Simulation summary

α-SiO2(0001) (quartz, bare siloxane termination + 3.5 adsorbed HBr per nm²), 1.44 nm² cell by r²SCAN+rVV10 (remark: a rebuilt layer, which a real surface needn't reach) → number of broken back bonds in the cell 20
O-covered Ru(0001) at a coverage of 5.3 O atoms/nm², starting from the clean surface, 0.76 nm² cell by r²SCAN+rVV10 → number of broken back bonds in the cell 0.0
rearranged form of bare β-Si3N4(0001), after replacing 2 N by 3 O at 4.0 places per nm², 1.50 nm² cell by r²SCAN+rVV10 (remark: a rebuilt layer, which a real surface needn't reach) → number of broken back bonds in the cell 3
initially bare NiAl(110), after adsorbing 13.0 I per nm², 0.92 nm² cell by r²SCAN+rVV10 (remark: a rebuilt layer, which a real surface needn't reach) → number of broken back bonds in the cell 20
reconstructed clean β-Ga2O3(010) surface after replacement of 5.1 O atoms per nm² with 2 Br each, 1.37 nm² cell by r²SCAN+rVV10 (remark: a rebuilt layer, which a real surface needn't reach) → number of broken back bonds in the cell 6
F-covered Mo(110) at a coverage of 10.7 F atoms/nm², starting from the clean surface, 0.84 nm² cell by r²SCAN+rVV10 → number of broken back bonds in the cell 0.0
initially bare Al(110), after adsorbing 17.8 Cl per nm², 0.90 nm² cell by r²SCAN+rVV10 (remark: a rebuilt layer, which a real surface needn't reach) → number of broken back bonds in the cell 26
AlN(10-10), with one NH2 on each top Al and one H on each top N, after replacing 2.2 NH2 per nm² by F, 0.93 nm² cell by r²SCAN+rVV10 → number of broken back bonds in the cell 0.0
Cl-covered Ir(111) at a coverage of 5.2 Cl atoms/nm², starting from the clean surface, 0.76 nm² cell by r²SCAN+rVV10 → number of broken back bonds in the cell 0.0
F-covered Cu(110) at a coverage of 8.4 F atoms/nm², starting from the clean surface, 0.72 nm² cell by r²SCAN+rVV10 → number of broken back bonds in the cell 0.0
hydroxylated (-111) surface of monoclinic HfO2 (2.3 μ1-OH and 2.3 bridging OH per nm²) with 6.1 HF per nm² adsorbed, 1.31 nm² cell by r²SCAN+rVV10 (remark: a rebuilt layer, which a real surface needn't reach) → number of broken back bonds in the cell 6
initially bare GaAs(110), after adsorbing 17.7 Cl per nm², 1.35 nm² cell by r²SCAN+rVV10 (remark: a rebuilt layer, which a real surface needn't reach) → number of broken back bonds in the cell 18
silicon (110) surface, fully hydrogen-terminated with one H per top Si atom, after adsorbing 4.8 HF per nm², 1.25 nm² cell by r²SCAN+rVV10 (remark: a rebuilt layer, which a real surface needn't reach) → number of broken back bonds in the cell 6
F-substituted hydroxylated α-Al2O3(0001), initially 15.3 bridging OH per nm², with 0.7 per nm² of them replaced by F, 1.37 nm² cell by r²SCAN+rVV10 → number of broken back bonds in the cell 0.0
Si0.5Ge0.5(100)-(2×1):H surface (one H on each dimer atom) with 13.1 O per nm² then adsorbed, 1.23 nm² cell by r²SCAN+rVV10 (remark: a rebuilt layer, which a real surface needn't reach; one random arrangement of the alloy) → number of broken back bonds in the cell 16
anatase TiO2(101) following replacement of oxygen by chlorine on the bare surface, 5.2 O/nm² removed and 2 Cl added per O, 1.16 nm² cell by r²SCAN+rVV10 → number of broken back bonds in the cell 0.0
I-covered Pt(111) at a coverage of 11.2 I atoms/nm², starting from the clean surface, 0.80 nm² cell by r²SCAN+rVV10 (remark: a rebuilt layer, which a real surface needn't reach; r2SCAN+rVV10's magnetism here may be an artefact) → number of broken back bonds in the cell 9
initially bare bixbyite In2O3(111), after replacing 6.8 O per nm² by 2 F each, 1.78 nm² cell by r²SCAN+rVV10 (remark: a rebuilt layer, which a real surface needn't reach) → number of broken back bonds in the cell 3
H-covered Ni(100) at a coverage of 16.7 H atoms/nm², starting from the clean surface, 0.96 nm² cell by r²SCAN+rVV10 → number of broken back bonds in the cell 0.0
rearranged, fluorinated (-111) surface of monoclinic ZrO2 with fluorine on it, after exchange of 0.8 oxygen atoms per square nanometer for 2 F each, 1.33 nm² cell by r²SCAN+rVV10 (remark: a rebuilt layer, which a real surface needn't reach) → number of broken back bonds in the cell 1
initially clean amorphous InGaZnO4 with 3.4 O atoms per nm² each replaced by 2 Cl, 1.16 nm² cell by r²SCAN+rVV10 (remark: a rebuilt layer, which a real surface needn't reach; one patch of a glass that a learned potential made) → number of broken back bonds in the cell 2
clean p(2×2)-reconstructed Ge(100) surface with asymmetric (buckled) dimers after uptake of 12.5 N atoms/nm², 1.28 nm² cell by r²SCAN+rVV10 (remark: a rebuilt layer, which a real surface needn't reach) → number of broken back bonds in the cell 28